DFT results

SrSbF [P4/nmm] by r²SCAN+rVV10 → atomic volume 25 Å^3/atom
Sr₂BiNbO₆ [Pc] by HSE06 hybrid DFT → computed VBM–CBM gap 3.7 eV
ZrNbS6 [Pm] by r²SCAN+D4 → computed VBM–CBM gap 0.5 eV
TlBaScBr₆ [P2₁] by r²SCAN+rVV10 → atomic volume 32 Å^3/atom
Li₅AlS₄ [P2₁/m] by r2SCAN meta-GGA → average electron effective mass 0.51 mₑ
ScZnGe [Pnma] by DFT (PBE) → atomic volume 18 Å^3/atom
KB₂P₂ [Pmc2₁] by r²SCAN, from the optical spectrum → Drude plasma frequency 4.03 eV
Sr2Au9 [Pmmm], wavelength: 633, thickness: 10 by DFT (PBEsol) → lowest of the three principal plasma energies 3.17 eV, reflectance at 633 nm 67 %, localised surface plasmon Q factor (−ε_1/ε_2) for 633 nm light 0.80, lightness L* 81, color coordinate a* 4, b* component in CIE L*a*b* color space 8
Bi₂TaO₄(AsO₄) [I4̄] by r2SCAN meta-GGA → highest Γ-point phonon frequency without LO–TO splitting 818 cm⁻¹, dominant Raman peak position (700–1400 cm⁻¹ window) 784 cm⁻¹, scattering efficiency S of the strongest band at Raman shifts from 700 to 1400 cm⁻¹ 220.2 10⁻⁹ per cm and steradian, Raman efficiency summed over all non-longitudinal modes between 700 and 1400 cm⁻¹ 436.6 10⁻⁹ per cm and steradian, Raman area ratio A_peak/A_total (strongest peak within 700–1400 cm⁻¹ over full spectrum) 16 %
RbCN [Pmmn] by r2SCAN meta-GGA → density ρ 2.34 g cm⁻³, formation energy with respect to competing phases 102 meV per atom, cohesive energy 4.75 eV per atom [expt.: RbCN (cubic, Fm-3m): density = 2.32 g/cm³]
Rb₃AuPb₄H₂ [Cm] by HSE06 hybrid DFT → computed VBM–CBM gap 0.6 eV
SnIF [P3m1] by G₀W₀@r²SCAN (with r²SCAN's spin-orbit coupling added) → computed E_g^dir (G0W0+SOC) 3.18 eV, computed ΔE_g (direct minus fundamental, SOC-corrected G0W0) 0.33 eV